When the copper protactinium tin sulfide CuPaSn2S5 [#36] is calculated with r2SCAN, the r2SCAN band gap without spin-orbit coupling is 0.56 eV.